LDA run on WMo (space group Cmme) finished: density of states within about 0.2 eV of the Fermi level = 0.533 states/eV per atom, mean Fermi velocity = 7.350 10⁵ m/s
GGA-PBE run on FePt2Ni (space group P4/mmm) finished: density of states within about 0.2 eV of the Fermi level = 0.845 states/eV per atom, mean Fermi velocity = 3.427 10⁵ m/s, spin polarisation near the Fermi level = -55.39 %, largest spin moment on one atom = 3.177 μB, Drude plasma energy (mean over directions) = 5.904 eV, Drude plasma energy (in the basal plane) = 6.037 eV
r²SCAN run on Hf3NbN4 (space group Pm-3m) finished: density of states within about 0.2 eV of the Fermi level = 0.386 states/eV per atom
SCAN run on Zr2CS MAX phase (space group P63/mmc) finished: density of states within about 0.2 eV of the Fermi level = 0.194 states/eV per atom
LDA run on NbWS4 (space group P-6m2), +1% equibiaxial strain in (0001) finished: density of states within about 0.2 eV of the Fermi level = 0.437 states/eV per atom
GGA-PBE run on Nb3W3Zn4 (space group Amm2), -3.6% equibiaxial strain in (010) finished: density of states within about 0.2 eV of the Fermi level = 0.425 states/eV per atom, energy relative to the unstrained cell = 50.12 meV/atom, mean in-plane stress, positive in tension = -14.41 GPa
LDA (VWN) run on Si2SeCTe5 (space group P3m1), under 1 GPa pressure (remark: doubtful) finished: density of states within about 0.2 eV of the Fermi level = 0.159 states/eV per atom
GGA-PBE run on Ta3Ge2Si4 (space group C2), +2% uniaxial strain along [100] finished: density of states within about 0.2 eV of the Fermi level = 0.369 states/eV per atom, energy relative to the unstrained cell = 5.373 meV/atom, uniaxial stress, positive in tension = 5.659 GPa
r²SCAN run on TiPtSi2 (space group P4/mmm) finished: density of states within about 0.2 eV of the Fermi level = 0.560 states/eV per atom, mean Fermi velocity = 4.767 10⁵ m/s
WC run on Ti9Nb (space group P-6m2) finished: density of states within about 0.2 eV of the Fermi level = 1.285 states/eV per atom
r²SCAN run on Ni2CuSn (space group F-43m), under 4.5 GPa pressure finished: density of states within about 0.2 eV of the Fermi level = 0.514 states/eV per atom, mean Fermi velocity = 6.625 10⁵ m/s
GGA-PBE run on AuGa2 (space group Fm-3m) finished: density of states within about 0.2 eV of the Fermi level = 0.327 states/eV per atom, mean Fermi velocity = 11.45 10⁵ m/s, shear modulus (Hill average) = 13.51 GPa, Young's modulus (Hill average) = 37.78 GPa, elastic constant C11 = 74.09 GPa, elastic constant C12 = 55.54 GPa